Simulation summary

DFT-HSE06 run on tetragonal AlGa2Ta in I4/mmm, #139, (100) slab, t_film = 11.4 Å finished: calculated bandgap energy = 0.00 eV
HSEsol run on cubic CoGaGeRu in F-43m, #216, (110) slab, t_film = 8.3 Å finished: calculated bandgap energy = 0.00 eV
DFT-HSE06 run on CaMgAuAl in C2/m finished: calculated bandgap energy = 0.00 eV
DFT (LDA) run on triclinic AuBiNi3Sn2 in P1, #1 finished: calculated bandgap energy = 0.00 eV
DFT-PBEsol run on rhombohedral CdO3Sn in R3c, #161, (11-20) slab, t_film = 11.1 Å finished: calculated bandgap energy = 0.74 eV [experiment: bulk CdO3Sn (perovskite): band gap = 3.0 eV]
DFT-HSE06 run on CrIr4 in I4/m finished: calculated bandgap energy = 0.00 eV
evGW0@r2SCAN run on orthorhombic SiAs2 in Pbam, sheet, 1 layer finished: calculated bandgap energy = 2.73 eV
DFT-PBEsol run on tetragonal Mo3Ti5 in P4/mmm, #123 finished: calculated bandgap energy = 0.00 eV [experiment: Ti0.625Mo0.375 (alloy, bcc, Im-3m): band gap = 0 eV (a metal, no gap)]